Formula & Symmetry & Case & Method & Result \\
\hline
D023-ZrGa3 & I4/mmm & wavelength: 1550, thickness: 10 & r²SCAN & b* component in CIE L*a*b* color space -1; CIELAB chroma 2; solar absorptance αs (flat surface) 42 %; luminous transmittance in daylight (10 nm film) 12 %; energy width of the hyperbolic regime 0.00 eV; polarization contrast in reflectance at 1550 nm 22 points \\
Y₄Bi₃Te & I4/mmm & wavelength: 555, thickness: 200 & GGA-PBEsol & b* component in CIE L*a*b* color space 0.0; CIELAB chroma 1; solar absorptance αs (flat surface) 58 %; luminous transmittance in daylight (200 nm film) 0.00 %; energy width of the hyperbolic regime 0.00 eV; polarization contrast in reflectance at 555 nm 1 points \\
HfTaNi₆ & P6̄m2 & wavelength: 1240, thickness: 10 & r²SCAN & b* component in CIE L*a*b* color space -4; CIELAB chroma 4; solar absorptance αs (flat surface) 41 %; luminous transmittance in daylight (10 nm film) 12 %; energy width of the hyperbolic regime 0.11 eV; polarization contrast in reflectance at 1240 nm 9 points \\
CaGaGe & P6₃/mmc & wavelength: 555, thickness: 200 & GGA-PBEsol & b* component in CIE L*a*b* color space 1; CIELAB chroma 1; solar absorptance αs (flat surface) 45 %; luminous transmittance in daylight (200 nm film) 0.00 %; energy width of the hyperbolic regime 0.00 eV; polarization contrast in reflectance at 555 nm 9 points \\
La2N & R-3m & wavelength: 633, thickness: 10 & r²SCAN & b* component in CIE L*a*b* color space 30; CIELAB chroma 31; solar absorptance αs (flat surface) 44 %; luminous transmittance in daylight (10 nm film) 44 %; energy width of the hyperbolic regime 0.00 eV; polarization contrast in reflectance at 633 nm 11 points \\
AuSb₂ & Pa3̄ & wavelength: 633, thickness: 10 & r²SCAN & b* component in CIE L*a*b* color space -2; CIELAB chroma 3; solar absorptance αs (flat surface) 36 %; luminous transmittance in daylight (10 nm film) 14 %; energy width of the hyperbolic regime 0.00 eV; polarization contrast in reflectance at 633 nm 0 points \\
Ti₂FeSi₂ & C2/m & wavelength: 633, thickness: 10 & r²SCAN & b* component in CIE L*a*b* color space 5; CIELAB chroma 5; solar absorptance αs (flat surface) 45 %; luminous transmittance in daylight (10 nm film) 24 %; energy width of the hyperbolic regime 0.00 eV; polarization contrast in reflectance at 633 nm 8 points \\
Ni₃InSnSe₂ & R3̄m & wavelength: 633, thickness: 10 & GGA-PBEsol & b* component in CIE L*a*b* color space 3; CIELAB chroma 4; solar absorptance αs (flat surface) 47 %; luminous transmittance in daylight (10 nm film) 25 %; energy width of the hyperbolic regime 0.00 eV; polarization contrast in reflectance at 633 nm 3 points \\
WZnAl₂ & I4/mmm & wavelength: 633, thickness: 10 & r²SCAN & b* component in CIE L*a*b* color space -6; CIELAB chroma 6; solar absorptance αs (flat surface) 55 %; luminous transmittance in daylight (10 nm film) 21 %; energy width of the hyperbolic regime 0.00 eV; polarization contrast in reflectance at 633 nm 9 points \\
Li₂Sr₂Ge₃ & Cmcm & wavelength: 633, thickness: 10 & GGA-PBEsol & b* component in CIE L*a*b* color space -2; CIELAB chroma 7; solar absorptance αs (flat surface) 57 %; luminous transmittance in daylight (10 nm film) 30 %; energy width of the hyperbolic regime 0.00 eV; polarization contrast in reflectance at 633 nm 17 points \\
V₂SnC MAX phase & P6₃/mmc & wavelength: 555, thickness: 200 & GGA-PBEsol & b* component in CIE L*a*b* color space 1; CIELAB chroma 1; solar absorptance αs (flat surface) 43 %; luminous transmittance in daylight (200 nm film) 0.00 %; energy width of the hyperbolic regime 0.00 eV; polarization contrast in reflectance at 555 nm 9 points \\
Sc₄CP₂ & Pbam & wavelength: 633, thickness: 10 & GGA-PBEsol & b* component in CIE L*a*b* color space -1; CIELAB chroma 2; solar absorptance αs (flat surface) 61 %; luminous transmittance in daylight (10 nm film) 36 %; energy width of the hyperbolic regime 0.00 eV; polarization contrast in reflectance at 633 nm 14 points \\